[r²SCAN+rVV10] α-AlF3(01-12) at its fivefold-coordinated site, ligand transfer F* + In(CH3)3 → CH3* + InF(CH3)2, which hands CH3 to a top Al atom (originally bonded to 5 F), 1.92 nm² cell: length of the newly formed C-Al bond in the product = 1.96 Å